DFT results

## WHfC (P3m1, trigonal)
PBE results
density of states within about 0.2 eV of the Fermi level: 0.332 states/eV per atom
mean Fermi velocity: 2.244 10⁵ m/s

## hcp Co (0001) (P6_3/mmc, hexagonal), thickness t = 17.8 Å
PBEsol results
density of states within about 0.2 eV of the Fermi level: 0.866 states/eV per atom
spin polarisation near the Fermi level: -64.13 %
largest spin moment on one atom: 1.682 μB

## MgIn (P4/mmm), (101) surface, 13.1 Å film
PBE+D3(BJ) results
density of states within about 0.2 eV of the Fermi level: 0.456 states/eV per atom

## NbN, (11-20) surface slab, around 9 angstroms thick, outermost niobium swapped out for tantalum
PBE results
density of states within about 0.2 eV of the Fermi level: 0.533 states/eV per atom